rev-vdW-DF2 predicts that Al2BN3 (space group Amm2) (remark: doubtful: the cell and its end members may not have kept one structure) has an energy of mixing ΔE_mix (reference states: BN and AlN, both in space group P-6m2) of 114.0 meV atom⁻¹. rVV10 gives Al5BN6 (space group P-62m) (remark: doubtful: the cell and its end members may not have kept one structure) an energy of mixing ΔE_mix (reference states: BN and AlN, both in space group P-6m2) of 114.3 meV atom⁻¹. r2SCAN+rVV10 gives AlBN2 (space group Amm2) (remark: doubtful: the cell and its end members may not have kept one structure) an energy of mixing ΔE_mix (reference states: BN and AlN, both in space group P-6m2) of 214.6 meV atom⁻¹. rVV10 predicts that Al3BN4 (space group P-6m2) (remark: doubtful: the cell and its end members may not have kept one structure) has an energy of mixing ΔE_mix (reference states: BN and AlN, both in space group P-6m2) of 433.3 meV atom⁻¹. vdW-DF-C09 gives AlB5N6 (space group P-62m) (remark: doubtful: it includes the strain energy of another functional's geometry) an energy of mixing ΔE_mix (reference states: BN and AlN, both in space group P-6m2) of 163.9 meV atom⁻¹.